Calculated properties

Task: estimate the PBEsol ΔSCF on r2SCAN+rVV10 geometries result for a Si atom (bonded to 3 H and N; one of 3 alike) of intact adsorbed trisilylamine on unpassivated germanium (100) in the p(2×2) tilted-dimer structure (coverage = 0.78/nm2) (remark: not checked against measurements; at best metastable, as a reacted form is lower).
Answer: Si 2p3/2 binding energy shift relative to Si bonded to 3 H and N in gas-phase SiH<sub>3</sub>(NSi<sub>2</sub>H<sub>6</sub>) -0.84 eV

Task: estimate the PBEsol ΔSCF on r2SCAN+rVV10 geometries result for a Si atom (in Cl2HSi; bonded to H and 2 Cl, and to N of the surface) of reacted SiHCl3 (split into Cl2HSi (on N and Si) and Cl (on Si)) on clean β-Si<sub>3</sub>N<sub>4</sub>(0001) surface (coverage = 0.67/nm2) (remark: not checked against measurements; the surface is metastable, as it has a lower form; other products may be lower).
Answer: shift in silicon 2p3/2 binding energy from that of silicon bonded to H and 3 Cl in SiHCl<sub>3</sub> vapour -1.16 eV

Task: estimate the HSE06 ΔSCF on r2SCAN+rVV10 geometries result for a Si atom (bonded to 3 H and Si, and to O of the surface) of intact adsorbed Si2H6 on bare monoclinic HfO2(-111) (coverage 0.76 per nm²) (remark: not checked against measurements; at best metastable, as a reacted form is lower).
Answer: chemical shift ΔE<sub>b</sub> of the silicon 2p3/2 binding energy relative to silicon bonded to 3 hydrogen atoms and to silicon in Si<sub>2</sub>H<sub>6</sub> vapour -0.69 eV

Task: estimate the r2SCAN ΔSCF on r2SCAN+rVV10 geometries result for a Si atom (in C4H12NO3Si; bonded to H, O and N, and to O of the surface) of the adsorbed product of the step O-SiH2(NHtBu)* + O3 → O-SiH(NHtBu)(OOOH)* (earlier: SiH2(NHtBu)2 binds at O-H and loses NHtBu as tBuNH2) on (101) surface of α-cristobalite SiO<sub>2</sub> with a single-silanol density of 4.9 nm⁻² (coverage = 0.61/nm2) (remark: not checked against measurements; the product may have lower forms).
Answer: core-level Si 2p3/2 binding-energy shift (relative to Si bonded to 2 H and 2 N in gaseous SiH2(NHtBu)2) 1.58 eV, initial-state part of the Si 2p3/2 shift (relative to Si bonded to 2 H and 2 N in gaseous SiH2(NHtBu)2) 2.01 eV and final-state (screening) part of the Si 2p3/2 shift (relative to Si bonded to 2 H and 2 N in gaseous SiH2(NHtBu)2) -0.43 eV